At the ωB97M(2)//PBE0-D3(BJ) level, the gas-phase reaction Zr(NMe2)3(OAc) → Zr(NMe2)3 + OAc (remark: not checked against measurements; the functionals disagree widely) shows a BDE at 298 K of 551.1 kJ/mol.